DFT results

* PdHf2N in #166: PET-OMat-S (machine-learned potential) (remark: without LO-TO splitting) maximum zone-center phonon frequency (no LO-TO splitting) 504 cm-1
* SnInSr in #186: r2SCAN (remark: without LO-TO splitting) maximum zone-center phonon frequency (no LO-TO splitting) 140 cm-1
* Hg4S2SeTe in #121: PET-MAD-S 1.6 (machine-learned potential) (remark: without LO-TO splitting) maximum zone-center phonon frequency (no LO-TO splitting) 247 cm-1
* PtNb in #38, [001] axis strained uniaxially by +0.5%: PET-MAD-S 1.6 (machine-learned potential) (remark: without LO-TO splitting) maximum zone-center phonon frequency (no LO-TO splitting) 214 cm-1